[r2SCAN] Tb-Fe-Al compound TbFe4Al8 (I4/mmm): imaginary dielectric function ε2 (interband only) at 0.5 eV = 57, imaginary dielectric function ε2 (interband only) at 0.75 eV = 37, imaginary dielectric function ε2 (interband only) at 1 eV = 32, imaginary dielectric function ε2 (interband only) at 1.25 eV = 27, imaginary dielectric function ε2 (interband only) at 1.5 eV = 22, imaginary dielectric function ε2 (interband only) at 2 eV = 17